First-principles data

We ran PBEsol on RhCu4Zn5 (P4/mmm, no. 123) and found that its mean atomic volume is 12.5 Å3/atom.

When a (100) slab of YScCu (P4/nmm, no. 129) (d_slab = 11.1 Å) is calculated with r2SCAN+SOC (remark: doubtful: it includes the strain energy of another functional's geometry), the surface energy σ is 1.27 J m-2.

We ran HSE06 on the v(O) (q = 0) defect (site 1 of 6) in In2CrMnO6 (P1, no. 1) (30-atom host supercell, chemical potentials taken from the elemental phases) and found that its ΔEf is 4.14 eV.

When a neutral Ta vacancy in ScTaC2 (Pmmn) (32-atom cell) is calculated with r2SCAN, the average outward displacement of the defect's nearest neighbors is 0.115 Å and the maximum atomic displacement in the host lattice is 0.155 Å.

We ran r2SCAN0 on the Cd(Al) defect (6-fold site) in mullite-type Bi2Al4O9 (1 out of 8) and found that its computed electronic gap between occupied and empty levels is 0.000 eV.

When a neutral S vacancy (next to 1 Sn and 2 Ta) in a sheet of TiSn2TaS8 (36-atom cell) is calculated with LDA (remark: doubtful), the E_vac − EF is 5.70 eV.

When Ta4WMo (P4/mmm, no. 123) is calculated with PET-MAD-S 1.6 (machine-learned potential), the formation energy from the elements is -0.12 eV per atom.

We ran TPSS on SnC (R-3m) and found that its average DOS within approximately ±0.4 eV of the Fermi level is 0.141 states/eV per atom.